Simulation summary

InGaZnO4 in the amorphous phase, In atom (bonded to 6 O; 3.77 Å from the defect) at an O vacancy holding one H (charge -1; as H on metal; the missing O was bonded to 1 In, 1 Ga and 1 Zn; nearest metals Ga at 1.4 Å, In at 1.7 Å, Zn at 2.2 Å, Zn at 3.3 Å and In at 3.5 Å) by LAK on r²SCAN geometries (remark: such values missed their lab check, which had only other elements; a learned potential made the glass; metals trap two of the electrons, and in HSE06 such forms are almost never as stable as charge +1) => ¹¹⁵In quadrupolar coupling constant C_Q -260 MHz